First-principles data

r²SCAN+U run on LaNiTeO₆ (#5) finished: elastic constant (C46) = -25.2 GPa
r²SCAN run on Ti₆Ge₂Si (#189) finished: resistivity times mean free path along worst axis = 60.7 ×10⁻¹⁶ Ω m²
r²SCAN+U run on Bi2CuMnO6 (C2/m) finished: net magnetic moment = 0.00 μB/atom
r²SCAN run on Ba2Pt6GaSn (C2/m) finished: unscreened plasma energy of free electrons = 2.91 eV, least unscreened plasma energy over polarisations = 2.18 eV, lowest plasmon = 11.32 eV, sunlight absorbed by an opaque piece = 46 %, daylight through a 10 nm film = 24 %, width of hyperbolic range = 0.00 eV
r²SCAN run on Y₂AgP₂O (#12) finished: electrons per atom (filled shells, O 2p) = 4.9, band centre from the valence band top (filled shells, O 2p) = -4.94 eV
HSE06 run on CaRuBO5 (C2/c) finished: calculated band gap = 1.94 eV
r²SCAN run on HfZr2C3 (C2/m) finished: plasma frequency = 3.33 eV, rms Fermi velocity = 6.59 ×10⁵ m/s, resistivity times mean free path = 31.2 ×10⁻¹⁶ Ω m², lowest plasma frequency = 3.30 eV, highest plasma frequency = 3.38 eV, resistivity times mean free path along best axis = 30.8 ×10⁻¹⁶ Ω m²
r²SCAN run on La₂Pt₃AlSn₄ (#115) finished: states at the Fermi level = 0.35 per eV per atom
r²SCAN+rVV10 run on C13H7Cl2F4Hg2NO2 (P21) finished: nearest neighbours (H–C) = 1.08 Å, nearest neighbours (N–O) = 1.22 Å, nearest neighbours (C–F) = 1.33 Å, nearest neighbours (C–C) = 1.38 Å, nearest neighbours (Hg–C) = 2.06 Å, nearest neighbours (Hg–Cl) = 2.33 Å
r²SCAN run on Ca₂Au₃Zn₄Al (#115) finished: mean Bader basin volume (Ca) = 14.2 Å³, mean Bader basin volume (Au) = 28.1 Å³, mean Bader basin volume (Zn) = 17.1 Å³, mean Bader basin volume (Al) = 14.0 Å³
r²SCAN+rVV10 run on C10H11N3O3 (Cc) finished: hole mass (along b) = 1.0 m_e, hole mass (along a) = 5.0 m_e
r²SCAN run on SrLaSn₂ (#26) finished: states at the Fermi level per eV per atom of its element (Sr 4d) = 0.59, states at the Fermi level per eV per atom of its element (La 5d) = 1.02, states at the Fermi level per eV per atom of its element (La 4f) = 0.074, states at the Fermi level per eV per atom of its element (Sn 5s) = 0.024, states at the Fermi level per eV per atom of its element (Sn 5p) = 0.29
r²SCAN+rVV10 run on Sr₃ZnGa (#63) finished: width of hyperbolic range = 0.00 eV, mean interband ε2 from 800 to 2500 nm = 36
r²SCAN+rVV10 run on TiTeS (#11) finished: states at the Fermi level = 0.23 per eV per atom
r²SCAN run on CoNi2InN (P4/mmm) finished: site moments (Co) = 1.15 μB, site moments (Ni) = 0.04 μB, site moments (N) = 0.09 μB
r²SCAN run on Sr₂Pt₃O₈ (#166) finished: mean electron effective mass = 2.20 m_e